Compound  Case  Method  Remark  Result
gas-phase reaction GeH3(OH) → GeH2 + H2O  -  CCSD(T)//PBE0-D3(BJ)  not checked against measurements  reaction enthalpy at 298 K 162.4 kJ/mol
the gas-phase reaction PtF4 → PtF3 + F  -  ωB97M-V//PBE0-D3(BJ)  not checked against measurements; spin-orbit coupling is treated only roughly  reaction enthalpy at 298 K 269.2 kJ/mol
gas-phase reaction PH2(iPr) → PH + C3H8  -  CCSD(T)//PBE0-D3(BJ)  not checked against measurements  reaction enthalpy at 298 K 187.9 kJ/mol
gas-phase reaction Rh(CH2CHCH2)3 → Rh(CH2CHCH2)2 + CH2CHCH2  -  r²SCAN+rVV10//PBE0-D3(BJ)  not checked against measurements  reaction enthalpy at 298 K 214.6 kJ/mol
the gas-phase reaction GeH3(NEt2) → GeH2 + HNEt2  -  PBE0-D3(BJ)  not checked against measurements  reaction enthalpy at 298 K 145.8 kJ/mol; reaction entropy at 298 K and 1 bar 157 J/(mol K)
the gas-phase reaction InMe2(nPr) → InHMe2 + propene  -  ωB97M(2)//PBE0-D3(BJ)  not checked against measurements  reaction enthalpy at 298 K 93.1 kJ/mol
gas-phase reaction Al(CH2CHCH2)I2 → AlI2 + CH2CHCH2  -  r²SCAN+rVV10//PBE0-D3(BJ)  not checked against measurements  reaction enthalpy at 298 K 236.0 kJ/mol
vapor-phase ligand metathesis of CuI with SiH2Cl2 giving CuCl and SiH2ClI  -  PBE0-D3(BJ)//ωB97X-D3(BJ)  not checked against measurements  enthalpy of reaction at 298 K 58.4 kJ/mol
gas-phase reaction SiH3CH2CHCH2 → CH2CHCH2 + SiH3  -  CCSD(T)//PBE0-D3(BJ)  the program warned about an electronic state  reaction enthalpy at 298 K 300.6 kJ/mol
gas-phase reaction SiH3(NMe2) → SiH4 + MeN=CH2  -  PBE0-D3(BJ)  not checked against measurements  reaction enthalpy at 298 K 144.8 kJ/mol; reaction entropy at 298 K and 1 bar 138 J/(mol K)
gas-phase reaction GeH3(hmds) → GeH2 + SiMe3(NHSiMe3)  hmds: bis(trimethylsilyl)amido  r²SCAN-D4//PBE0-D3(BJ)  not checked against measurements  reaction enthalpy at 298 K 165.5 kJ/mol
the gas-phase addition VOCl3 + SiH4 → VH(SiH3O)Cl3  -  PW6B95-D3(BJ)//ωB97X-D3(BJ)  not checked against measurements  enthalpy of reaction at 298 K 6.0 kJ/mol
the gas-phase reaction Te(NEt2)2 → Te(NHEt)(NEt2) + C2H4  -  r²SCAN-D4//PBE0-D3(BJ)  not checked against measurements  reaction enthalpy at 298 K 78.8 kJ/mol
gas-phase reaction GaH2(NiPr2) → GaH3 + iPrN=CMe2  -  CCSD(T)//PBE0-D3(BJ)  not checked against measurements  reaction enthalpy at 298 K 124.4 kJ/mol
gas-phase abstraction Ni(acac)2 + OH → Ni(CH3C(O)CHC(CH2)O)(acac) + H2O  acac: acetylacetonate  PW6B95-D3(BJ)//ωB97X-D3(BJ)  the same calculation in ωB97M-V missed its lab check on transition metals' reaction enthalpies; a ground state's spin is unsure  enthalpy of reaction at 298 K -100.4 kJ/mol
the gas-phase reaction Hf(iBu)4 → HfH(iBu)3 + Me2C=CH2  -  ωB97M-V//PBE0-D3(BJ)  not checked against measurements  reaction enthalpy at 298 K 114.8 kJ/mol; Gibbs energy change on reaction at 298 K and 1 bar 59 kJ/mol; Gibbs energy change on reaction at 500 K and 1 bar 19 kJ/mol; Gibbs energy change on reaction at 700 K and 1 bar -22 kJ/mol
the gas-phase reaction Ga(tBu)Cl2 → GaHCl2 + Me2C=CH2  -  ωB97M(2)//PBE0-D3(BJ)  not checked against measurements  reaction enthalpy at 298 K 103.1 kJ/mol
gas-phase reaction Al(N(CH3)2)2F → Al(N(CH3)2)2 + F  -  rev-vdW-DF2//PBE0-D3(BJ)  not checked against measurements  reaction enthalpy at 298 K 663.8 kJ/mol
gas-phase reaction HfCpCl3 + cyclo[OSiH2OSiH2OSiH2] → Hf(OSiH2OSiH2OSiH2(cyclo[CHCHCHCHCH]))Cl3  second reactant: a molecular model of a siloxane ring of three Si; surface modeled: silica  PBE0-D3(BJ)//ωB97X-D3(BJ)  not checked against measurements; the new group bends back onto the metal, which a surface may not allow  enthalpy of reaction at 298 K 49.3 kJ/mol
homogeneous gas reaction MoO2Br2 + SiH4 → Mo(SiH3O)(OH)Br2 (addition route)  -  PW6B95-D3(BJ)//ωB97X-D3(BJ)  not checked against measurements  enthalpy of reaction at 298 K -79.0 kJ/mol
gas-phase reaction SiH3OCH(CH2N(CH3)2)(CH3) → CH3N(CH3)CH2C(CH3)O + SiH4  -  rev-vdW-DF2//PBE0-D3(BJ)  not checked against measurements  reaction enthalpy at 298 K 133.2 kJ/mol
gas-phase reaction Sb(SiMe3)3 + NH3 → Sb(SiMe3)2(NH2) + SiHMe3  -  ωB97M(2)//PBE0-D3(BJ)  not checked against measurements  reaction enthalpy at 298 K 81.4 kJ/mol
gas-phase reaction ZnBr2 + NH3 → ZnBr(NH2) + HBr  -  PBE0-D3(BJ)  not checked against measurements  reaction enthalpy at 298 K 122.1 kJ/mol; reaction entropy at 298 K and 1 bar 18 J/(mol K)
the gas-phase protolysis SiHCl3 + HCOOH → SiHCl2OCHO + HCl  -  PW6B95-D3(BJ)//ωB97X-D3(BJ)  -  enthalpy of reaction at 298 K 5.7 kJ/mol